Calculated properties

1. *CCHCHC(CH)CHC → *CCHCHC(C)CHC + *H over Ru(0001): optB88-vdW//rev-vdW-DF2 (remark: the same calculation in rev-vdW-DF2 missed its lab check) Ea from the adsorbed reactant 0.29 eV
2. the reaction SiBr2N(CH3)2* → SiBrN(CH3)2* + Br* on Si-terminated tetragonal WSi2(112): optB88-vdW//rev-vdW-DF2 (remark: the same calculation in rev-vdW-DF2 missed its lab check) Ea from the adsorbed reactant 0.13 eV